First-principles data

The Cu_{Al} defect in α-Al2O3 was studied in G0W0 from r²SCAN + r²SCAN relaxation energies (remark: less sure for a partly filled d or f shell; the host's gap may be too narrow; not converged with the cell's size; not checked against measurements), where its (-/2-) level relative to the valence band maximum equals 6.22 eV.
Within r²SCAN with HSE06 band edges, interstitial As in MgO [Fm-3m] (remark: a lower state may be missing; the host's gap may be too narrow) is found to have a (+/-) level relative to the valence band maximum of 3.97 eV and a (+/-) level's depth below the conduction band minimum of 2.56 eV.
Within PBEsol on r²SCAN geometries, an added Cu atom in a-Zn2SiO4 (energetically preferred site of each cell, arithmetic mean over cells) (remark: not checked against measurements; a learned potential made the glass) is found to have a (2+/+) level relative to the valence band maximum of 0.75 eV.
Within DD-PBE0 on r²SCAN geometries, an added Ru atom in a-TiO2 (energetically preferred site of each cell, arithmetic mean over cells) (remark: not checked against measurements; a learned potential made the glass; a charge between them is left out, as it didn't stay on the guest) is found to have a (2+/0) level relative to the valence band maximum of 3.37 eV.
Within DD-RSH-CAM, the C_{Y} defect in cubic Y2O3 (substitutional on Wyckoff letter d (multiplicity 24), surrounded by 6 oxygen atoms averaging 2.28 Å away) (remark: the host's gap may be too wide; this method missed its lab check) is found to have a (+/-) level relative to the valence band maximum of 4.87 eV and a (+/-) level's depth below the conduction band minimum of 2.21 eV.
a single N-for-O substitution in an amorphous oxide with cation composition In:Ga:Zn = 4:2:3 (O site originally coordinated by Ga (1.83 Å), Zn (2.03 Å) and In (2.18 Å)) was studied in r²SCAN (remark: a learned potential made the glass; not checked against measurements, and a related check on crystals missed; one site in one model), where its (+/-) level relative to the valence band maximum equals 0.64 eV.
Within DD-r²SCAN, the Sn_{Ga}-V_{O} associate in monoclinic InGaZnO4 [P2/m, monoclinic] (ordered cations, at the O site with nearest neighbours 2 Ga + 2 Zn (d_avg = 1.99 Å), spin moment 1 μB in the +2 charge state and 0 μB in the +1 charge state) (remark: one charge is never the lowest (negative U); the pair isn't bound at some charges) is found to have a (2+/+) level relative to the valence band maximum of 1.64 eV and a (2+/+) level's depth below the conduction band minimum of 2.44 eV.
The Te_{O} defect in low quartz (SiO2) (M_tot = 2 μ_B at q = +2, M_tot = 1 μ_B at q = +1, metastable state at q = +2) was studied in HISS (remark: this method missed its lab check), where its (2+/+) level relative to the valence band maximum equals 2.43 eV and its (2+/+) level's depth below the conduction band minimum equals 6.54 eV.
The Os_{Si} defect in 4H-SiC [P6_3mc, hexagonal] (hexagonal Si site, spin moment 0 μB in charge state 0 and 1 μB in charge state -1) was studied in HISS (remark: this method missed its lab check), where its (0/-) level relative to the valence band maximum equals 3.15 eV and its (0/-) level's depth below the conduction band minimum equals 0.53 eV.
an adatom of Ti on free-standing monolayer PdSe2 (pentagonal) was studied in rev-vdW-DF2 (remark: such values missed their lab check), where its (+/0) level relative to the valence band maximum equals -0.06 eV, its (+/0) level's depth below the conduction band minimum equals 1.45 eV, its (+1/0) charge transition level relative to the vacuum level equals -5.66 eV, its (0/-) level relative to the valence band maximum equals 1.22 eV, its (0/-) level's depth below the conduction band minimum equals 0.17 eV and its (0/-1) charge transition level relative to the vacuum level equals -4.38 eV.
Er at the Cu position in cuprite (red copper oxide) was studied in r²SCAN with HSE06 band edges (remark: spin-orbit coupling matters here, and is left out; the carriers probably lie mostly on the host's atoms; 4f levels left out), where its (2+/+) level relative to the valence band maximum equals 1.51 eV and its (2+/+) level's depth below the conduction band minimum equals 0.52 eV.
The La_{Sn} defect in romarchite (SnO) was studied in HSE06 + a hydrogenic model with r²SCAN's band mass (remark: an unsure finite-size correction; less sure for a partly filled d or f shell; this method missed its lab check), where its (+/0) level relative to the valence band maximum equals 0.33 eV and its (+/0) level's depth below the conduction band minimum equals 0.01 eV.
The Cr_{i} defect in orthorhombic Si2ON2 [Cmc2_1, orthorhombic] was studied in HSE (remark: a lower state may be missing; less sure for a partly filled d or f shell; the host's gap may be too narrow; this method missed its lab check), where its (2+/+) level relative to the valence band maximum equals 2.15 eV, its (2+/+) level's depth below the conduction band minimum equals 4.45 eV, its (+/-) level relative to the valence band maximum equals 5.16 eV, its (+/-) level's depth below the conduction band minimum equals 1.43 eV, its (-/3-) level relative to the valence band maximum equals 6.20 eV and its (-/3-) level's depth below the conduction band minimum equals 0.40 eV.
Within r²SCAN, the Sn_{As} defect in cubic GaAs (most favourable atomic arrangement for each defect charge) is found to have a (0/-) level relative to the valence band maximum of 0.10 eV, a pressure coefficient of ε(0/-1) − EV of 0 meV/GPa and a pressure coefficient of EC − ε(0/-1) of 110 meV/GPa. In the lab, GaAs (F-43m) shows a defect level above the valence band of 0.17 eV (for Sn, acceptor, As site).
Within r²SCAN, the Ge_{Zr} defect in monoclinic ZrO2 [P2_1/c, monoclinic] (most favourable atomic arrangement for each defect charge) (remark: not checked against measurements) is found to have a (+/0) level relative to the valence band maximum of 0.05 eV, a pressure coefficient of ε(+1/0) − EV of 12 meV/GPa and a pressure coefficient of EC − ε(+1/0) of -11 meV/GPa.
The As_{N} defect in wurtzite GaN [P6_3mc, hexagonal] (most favourable atomic arrangement for each defect charge) was studied in HSE (remark: not checked against measurements), where its (+/0) level relative to the valence band maximum equals 0.45 eV, its pressure coefficient of ε(+1/0) − EV equals 0 meV/GPa and its pressure coefficient of EC − ε(+1/0) equals 38 meV/GPa. Measurements on GaN (P63mc) find a defect level above the valence band of 0.6 eV (for As, donor-like state, approximate value).